## C40 NbSi<sub>2</sub> in P6<sub>2</sub>22, no. 180
PBE results
remark: doubtful: it includes the strain energy of another functional's geometry
ΔH<sub>f</sub>: -0.55 eV atom⁻¹
measured: formation enthalpy -138.2 kJ/mol